Simulation summary

PBEsol on r²SCAN geometries run on bare HfN(100), recoil ejection of N from the surface, kick along the outward normal to the N atom, which has 5 N-Hf bonds to the surface and is outermost, 0.82 nm² cell at 0 K (remark: not checked against measurements) finished: neutral N removal energy at frozen geometry = 9.17 eV
r2SCAN meta-GGA run on (110)-oriented tungsten with 7.1 × 10¹⁴ chlorine atoms/cm² added to its bare surface, recoil ejection of Cl from the surface, 0.85 nm² slab at 0 K, outermost Cl launched along the outward normal, 3 bonds to substrate W (remark: this method missed its lab check on differences between elements' cohesive energies) finished: neutral Cl removal energy at frozen geometry = 4.01 eV
r2SCAN meta-GGA run on (101) surface of α-cristobalite (SiO2) with 4.9 F nm⁻², recoil ejection of O from the surface, kick 50° from the outward normal at a random open azimuth to the O atom, which has 2 O-Si bonds to the surface and lies 1.42 Å below the highest atom, 1.63 nm² cell at 0 K (remark: not checked against measurements) finished: neutral O removal energy at frozen geometry = 9.50 eV
PBEsol on r²SCAN geometries run on (0001)-oriented ruthenium with 11.9 × 10¹⁴ chlorine atoms/cm² added to its bare surface, recoil ejection of Cl from the surface, T = 0 K, cell area A = 0.76 nm², outward recoil ⊥ surface, outermost Cl bound to 1 surface Ru (remark: the same calculation in r2SCAN missed its lab check on differences between elements' cohesive energies) finished: neutral Cl removal energy at frozen geometry = 3.25 eV